First-principles data

1. K2Ti3O7 in Aem2, gap: G0W0: the Bethe-Salpeter equation (on r²SCAN's bands, from G0W0's gap) computed excitation energy of the lowest bright exciton (using the G0W0 quasiparticle gap) 4.67 eV
2. BaHg in Pm$\bar{3}$m, #221: r²SCAN+rVV10 calculated density 8.03 g cm⁻³, energy above the convex hull of competing phases -52 meV per atom, cohesive energy per atom 2.09 eV per atom, DOS at E$_F$ 0.67 per eV per atom
3. Ta$_2$NbPd$_2$ in I4/mmm, #139, wavelength: 633, thickness: 10: r²SCAN, from the optical spectrum free-carrier plasma energy 5.15 eV
4. orthorhombic distrontium silicide in Pnma, #62: r²SCAN+rVV10 m*$_{DOS}$,e 0.34 m₀, smallest principal value of the conduction-band effective mass tensor 0.14 m₀, largest principal value of the conduction-band effective mass tensor 0.62 m₀, interband spacing to the next-higher band at the electron band edge 0.83 eV, hole density-of-states effective mass 1.60 m₀, hole effective mass in the lightest direction 0.46 m₀
5. In3AsTe2Br2 in P3m1: r²SCAN+rVV10 cell volume per atom 34.5 Å^3/atom
6. SrPd$_2$As$_2$ in P4/mmm, #123: r2SCAN meta-GGA net magnetization 0.00 μB per atom
7. CuPN2 in I-42d, temperature: 300, grain: 20: r2SCAN meta-GGA lattice contribution to the thermal conductivity at 300 K (directional average, single isotope per element, r2SCAN + BTE) 14.91 W/mK, mean relative phonon linewidth at 300 K (BTE, r2SCAN) 2.4 %, r2SCAN BTE coherent share of κ$_{lat}$ at 300 K 2 %, four-phonon scattering fraction for heat-carrying modes at 300 K from the Boltzmann transport equation with r2SCAN 19 %
8. Sc2O2(OH)F in Pm: GW (G0W0 from r²SCAN) computed energy band gap 7.34 eV